{"compound": "monoclinic Rb2SbClF6", "space_group": "C2/m", "method": "r²SCAN shifted to the HSE06 gap", "direct-transition absorption onset at α = 1 × 10⁴ cm⁻¹ [eV]": 3.95, "computed absorption onset relative to the band gap [eV]": 0.10, "direct-transition absorption onset at α = 10 × 10⁴ cm⁻¹ [eV]": 7.45, "α at 589 nm (direct transitions only) [per μm]": 0.00, "ideal solar cell efficiency η (thickness L = 0.5 μm, direct absorption) [%]": 0.1}
{"compound": "orthorhombic Mg14NiCoO16", "space_group": "Pmmm", "method": "r²SCAN+U", "elastic tensor component C44 [GPa]": 146, "elastic tensor component C55 [GPa]": 146, "elastic tensor component C66 [GPa]": 147}
{"compound": "Sr3Pd4Si2", "space_group": "C2/m", "method": "r²SCAN", "electronic density of states at the Fermi level N(EF) [per eV per atom]": 0.49}
{"compound": "monoclinic Cs3TiTe3", "space_group": "C2/m", "method": "r²SCAN+rVV10 shifted to the HSE06 gap", "refractive index n for 589 nm light polarised at 35° to the c axis": 2.23, "index of refraction along b at a wavelength of 589 nm": 2.32, "principal refractive index at 589 nm (52° from a)": 2.48}
{"compound": "monoclinic Cs3PaSn2S6", "space_group": "C2/m", "method": "HSE06", "computed bandgap energy [eV]": 2.0}
{"compound": "monoclinic C10H10Na2O8S2", "space_group": "P21/c", "method": "r²SCAN+rVV10", "V/N [Å3/atom]": 10}
{"compound": "monoclinic C10H22O4", "space_group": "P21/c", "method": "r²SCAN+rVV10", "bulk modulus [GPa]": 17}
{"compound": "tetragonal Ni6GaSi", "space_group": "P4/mmm", "method": "r²SCAN", "volume-normalised absorption cross-section of a small spherical particle in water over 400–700 nm [μm²/μm³]": 17, "volume-normalised absorption cross-section of a small spherical particle in water over 700–1350 nm [μm²/μm³]": 2.5}
{"compound": "LaThN2", "space_group": "R-3m", "method": "r²SCAN", "enthalpy of formation [eV per atom]": -1.7}
{"compound": "rhombohedral CoSiF6", "space_group": "R-3", "method": "r²SCAN+U", "G [GPa]": 38.2, "Young modulus [GPa]": 86.1, "Poisson's ratio": 0.13, "volumetric mass density [g/cm3]": 3.75, "hydrostatic bulk modulus [GPa]": 33.9, "universal anisotropy index (5G_V/GR + KV/KR − 6)": 3.3}
{"compound": "monoclinic LaAuS2", "space_group": "Pc", "method": "r²SCAN+rVV10", "energy above the ground-state hull [meV atom⁻¹]": 118, "cohesive energy [eV per atom]": 5.07, "volumetric mass density [g/cm3]": 5.98, "E_form (SOC) [eV per atom]": -1.510}
{"compound": "orthorhombic CePdSn", "space_group": "Pnma", "method": "r²SCAN", "ρλ product along the least favorable axis [×10⁻¹⁶ Ω m²]": 31.7}
{"compound": "monoclinic C18H14N8", "space_group": "P21/c", "method": "r²SCAN+rVV10", "computed Eg (direct) [eV]": 0.27}
{"compound": "monoclinic Ba2Ga3Si2", "space_group": "C2/m", "method": "r²SCAN", "ε2 at 0.5 eV excluding the intraband (Drude) term": 23, "ε2 at 0.75 eV excluding the intraband (Drude) term": 16, "ε2 at 1 eV excluding the intraband (Drude) term": 18, "ε2 at 1.25 eV excluding the intraband (Drude) term": 19, "ε2 at 1.5 eV excluding the intraband (Drude) term": 19, "ε2 at 2 eV excluding the intraband (Drude) term": 19}
{"compound": "trigonal LiAgRuCl6", "space_group": "P-31c", "method": "r²SCAN", "energy separation to the next valence band of the same spin [eV]": 0.39}
{"compound": "rhombohedral CaZn3(CO3)4", "space_group": "R32", "method": "r²SCAN", "r2SCAN band gap without spin-orbit coupling [eV]": 4.61}
{"compound": "rhombohedral SrCu4Sb2", "space_group": "R-3m", "method": "r²SCAN", "Sr 4d contribution to N(EF) in states per eV per Sr atom": 0.55, "Cu 3d contribution to N(EF) in states per eV per Cu atom": 0.077, "Sb 5s contribution to N(EF) in states per eV per Sb atom": 0.011, "Sb 5p contribution to N(EF) in states per eV per Sb atom": 0.29}
{"compound": "tetragonal Na3Cl", "space_group": "P4/mmm", "method": "r²SCAN+rVV10", "reflectance dip wavelength [nm]": 660, "reflectivity at the dip [%]": 70}
{"compound": "tetragonal KLiMgS2", "space_group": "I-4m2", "method": "r²SCAN", "energy separation between the two highest valence bands [eV]": 0.25}
{"compound": "cubic CrFe3", "space_group": "Pm-3n", "method": "r²SCAN", "unscreened Drude plasma energy [eV]": 3.54, "lowest-energy plasmon [eV]": 11.41, "quasi-static Q_LSPR (−ε1/ε2) at 633 nm": 0.09, "opaque-surface solar absorptance α_sol [%]": 41, "daylight transmission at 10 nm thickness [%]": 15, "mean interband ε″ (800–2500 nm)": 31}
{"compound": "monoclinic C3H4N2OS", "space_group": "P21/c", "method": "r²SCAN+rVV10", "energy separation between the two highest valence bands [eV]": 0.00}
{"compound": "Na3Y3NpTe8", "space_group": "R-3m", "method": "r²SCAN+rVV10", "electron DOS effective mass [mₑ]": 6.7, "CB effective density of states at room temperature [cm⁻³]": 4.3e+20, "gap to the next-higher conduction band in the same spin channel [eV]": 0.00, "opposite-spin CB edge relative to the overall CB minimum [eV]": 0.91, "mh [mₑ]": 0.76, "hole density-of-states effective mass [mₑ]": 1.0}
{"compound": "tetragonal Y2Ir3CuP4", "space_group": "P-4m2", "method": "r²SCAN", "3p orbital population per P atom (occupied states)": 3.6, "occupied P 3p band center relative to the Fermi level [eV]": -5.18}
{"compound": "tetragonal Pt6InBi", "space_group": "P4/mmm", "method": "r²SCAN", "mean Bader basin volume V_Bader of Pt [Å³]": 17.6, "mean Bader basin volume V_Bader of In [Å³]": 12.8, "mean Bader basin volume V_Bader of Bi [Å³]": 16.5}